## amorphous Al2O3 film surface with an areal OH density of 7.2/nm², reaction [C2H5O]* + MoF6 → F* + [C2H5O]MoF5 at a full inhibitor layer of ethanol (bound by EtOH + OH* → C2H5O* + H2O; 5.4 per nm²), 1.11 nm² surface unit cell, gas-phase pressure of 10 Pa
transition-state theory on optB88-vdW//r2SCAN+rVV10 results
remark: not checked against measurements; a higher saddle may lie on the way; from a constrained structure, not a true saddle; one patch of a glass that a learned potential made; the slab has a lower form; with estimated vibrations
log10 of the net rate per site in s⁻¹, ignoring competing reactions (250 °C): 2.5
log10 of the net rate per site in s⁻¹, ignoring competing reactions (400 °C): 1.7
log10 of the net rate per site in s⁻¹, ignoring competing reactions (550 °C): 1.2